Ba3Mn2O8 (R-3m) was studied in r2SCAN+U, where its magnetic moment equals 0.0 μB per atom.